Computed values

Li$_2$PbGeS$_4$ in I$\bar{4}$2m, no. 121 | r2SCAN+rVV10 | formation energy: -0.96 eV/atom
V3Mn3Si2 in R32 | DFT (r2SCAN) | formation energy: -0.40 eV/atom
Nb$_2$Mn in I4/mmm, no. 139 | DFT (r2SCAN) | formation energy: 0.06 eV/atom
LiSc$_2$Rh$_3$ in P$\bar{3}$m1, no. 164 | r2SCAN, for its lowest face | surface energy: 1.71 J/m² | work function: 3.94 eV
Ba$_2$MgGe$_2$O$_7$ in P$\bar{4}$2$_1$m, no. 113 | G₀W₀@r2SCAN | calculated band gap by G0W0: 6.58 eV
CdAl$_4$Sb$_4$S in R3m, no. 160 | HSE06+D3 | calculated band gap: 1.41 eV
MgHgS$_2$ in P$\bar{4}$m2, no. 115 | DFT (r2SCAN) | density: 4.95 g/cm³ | energy above competing phases: 37 meV/atom | cohesive energy: 2.94 eV/atom
Cu2SeCl in I-42d, (102) surface | r2SCAN+rVV10 | surface energy: 0.38 J/m2
Pb$_{27}$PdTi$_2$O$_{33}$ in P1, no. 1 | r2SCAN+rVV10 | magnetic moment: 0.00 μB/atom
Fe$_3$B$_4$(112) in Immm, no. 71, slab: large | learned potential, on a structure that it relaxed and DFT didn't | adsorption energy of F by a learned potential, on a structure that it relaxed and DFT didn't: -0.848 eV
perovskite CaHfO$_3$ | hybrid DFT (HSE06) | calculated least direct gap: 6.17 eV
Cu2CdGeTe3Se in Cm | hybrid DFT (HSE06) | volume: 27.4 Å³/atom
YNi$_5$Al$_7$ in Imm2, no. 44 | DFT (r2SCAN) | bulk modulus: 141 GPa
Y$_6$Ga$_3$O$_2$ in I4/mmm, no. 139 | r2SCAN+rVV10 | volume: 22.2 Å³/atom
Ge$_2$VO$_6$ in C2/c, no. 15 | hybrid DFT (HSE06) | formation energy: -1.93 eV/atom
HoIrSn in P$\bar{6}$2m, no. 189 | DFT (r2SCAN) (remark: 4f moments left out) | magnetic moment: 0.00 μB/atom